DFT results

Within optB88-vdW//rev-vdW-DF2, the reaction Ni(PF3)4* → Ni(PF3)3* + PF3* on Ni/Si-terminated NiSi(111) precovered with 5.2 Cl per nm² (1.54 nm² cell) (remark: the same calculation in rev-vdW-DF2 missed its lab check on clean surfaces' barriers; the barrier may be too high, as the path starts above the reactants' lowest state; the layer rearranges into a higher form than its reference, and a lower one may exist; the search may have missed a lower arrangement of the layer) is found to have an energy barrier for the surface reaction from the adsorbed initial state of 1.53 eV and a TS energy vs. gas-phase reactant of 0.76 eV. Within r2SCAN with HSE06 band edges, a Se_F center in alpha-AlF3 (under the most favourable growth conditions for the dopant, Δμ_Se = 0 eV and Δμ_F = -4.33 eV relative to the elemental phases) (remark: an unsure finite-size correction; not checked against measurements) is found to have a formation energy at the VBM for charge state +5 of -8.50 eV, a formation energy at the VBM for charge state +4 of -8.09 eV, a formation energy at the VBM for charge state +3 of -6.96 eV and a formation energy at the VBM for charge state +2 of -3.59 eV.